Computed values

| Crystal | Space group | Case | Theory | Computed band gap [eV] | observed |
|---|---|---|---|---|---|
| ordered In0.5Ga0.5P | P3m1, #156 | (11-20) face, 8.0 Å slab | HSE06@PBE | 2.3 | In0.5Ga0.5P (phase not stated): band gap = 1.83 eV (p-type) |
| NbZrBSi | R3m, #160 | (11-20) face, 6.8 Å slab | RPBE | 0.0 | - |
| Mg5S4Se | R3m | (11-20) surface, 6.0 Å film | HSE06 | 3.9 | - |
| SnHfSe3S | - | two-dimensional structure | PBEsol | 0.0 | - |
| ordered HfS1.25Se0.75 | Cm, #8 | - | HSE06@PBE | 1.6 | - |
| Al3Sb2P | I-4m2 | - | PBE | 0.8 | - |
| VSi2 | - | (001) film, about 10 Å thick | SCAN | 0.0 | - |
| InGaSeTe | R3m | sheet, 4 layers | HSE06@PBE | 0.6 | - |